First-principles data

Task: estimate the GGA-PBE result for tetragonal Au1 P1 Zr4 (space group P4/mcc) (remark: doubtful: it includes the strain energy of another functional's geometry).
Answer: formation energy -0.7 eV atom⁻¹

Task: estimate the DFT-LDA result for TiSb2 (space group I4/mcm) (remark: doubtful: it includes the strain energy of another functional's geometry).
Answer: formation energy -0.4 eV atom⁻¹